MACE-MPA-0 (machine-learned potential) run on AgCu3Co2Sn2 in Amm2 finished: lowest Γ-point phonon frequency excluding acoustic modes (imaginary reported as negative) = 39.60 1/cm
MACE-MPA-0 (machine-learned potential) run on orthorhombic CuBiNb2O6 in No. 25 finished: lowest Γ-point phonon frequency excluding acoustic modes (imaginary reported as negative) = -108.9 1/cm
SevenNet-l3i5 (machine-learned potential) run on orthorhombic Ag2CuSb in No. 25 finished: lowest Γ-point phonon frequency excluding acoustic modes (imaginary reported as negative) = 26.99 1/cm
PBE run on ferroelectric orthorhombic zirconia, uniaxial [001] strain of +1.6% finished: lowest Γ-point phonon frequency excluding acoustic modes (imaginary reported as negative) = 114.7 1/cm, orientationally averaged electronic relative permittivity ε_r,∞ = 5.458, long-wavelength index of refraction (isotropic average) = 2.336 [measured: unstrained ZrO2 (phase not stated): electronic permittivity 4.8 (from refractive index squared), refractive index 2.19]
GFN1-xTB (tight binding) run on orthorhombic ordered Sn0.125Si0.875 in No. 38, (001) plane strained biaxially by +2% finished: lowest Γ-point phonon frequency excluding acoustic modes (imaginary reported as negative) = 48.41 1/cm
PBE run on CuPt-ordered In0.5Al0.5P finished: lowest Γ-point phonon frequency excluding acoustic modes (imaginary reported as negative) = 78.45 1/cm
PBE run on tetragonal ordered AlP0.5As0.25Sb0.25 in No. 111 finished: lowest Γ-point phonon frequency excluding acoustic modes (imaginary reported as negative) = 86.98 1/cm
PBE run on Sr2HfPbO6 in Fm-3m finished: lowest Γ-point phonon frequency excluding acoustic modes (imaginary reported as negative) = -184.1 1/cm
PBE run on rhombohedral silver chromium diselenide in No. 160, (0001) plane strained biaxially by -0.5% finished: lowest Γ-point phonon frequency excluding acoustic modes (imaginary reported as negative) = 40.63 1/cm
PBEsol run on beta-molybdenum digermanide, (001) plane strained biaxially by +0.5% finished: lowest Γ-point phonon frequency excluding acoustic modes (imaginary reported as negative) = 190.4 1/cm
PET-MAD-S 1.6 (machine-learned potential) run on hexagonal Ti4AlN3 in No. 194, (0001) plane strained biaxially by -2% finished: lowest Γ-point phonon frequency excluding acoustic modes (imaginary reported as negative) = 69.70 1/cm
PBEsol run on delta′-LiAl3 in Pm-3m, +1.5% uniaxial strain along [111], other dimensions held finished: lowest Γ-point phonon frequency excluding acoustic modes (imaginary reported as negative) = 206.9 1/cm
PBEsol run on trigonal Te in P3121, +1.5% uniaxial strain along [1-100] finished: lowest Γ-point phonon frequency excluding acoustic modes (imaginary reported as negative) = 80.69 1/cm
SevenNet-l3i5 (machine-learned potential) run on tetragonal ZnSn2PbO4 in No. 107 finished: lowest Γ-point phonon frequency excluding acoustic modes (imaginary reported as negative) = 30.82 1/cm
SevenNet-l3i5 (machine-learned potential) run on rhombohedral Ti4AlN5 in No. 166 finished: lowest Γ-point phonon frequency excluding acoustic modes (imaginary reported as negative) = 116.7 1/cm
PBE run on hexagonal TiSiC2 in No. 186, (0001) plane strained biaxially by +2% finished: lowest Γ-point phonon frequency excluding acoustic modes (imaginary reported as negative) = 112.8 1/cm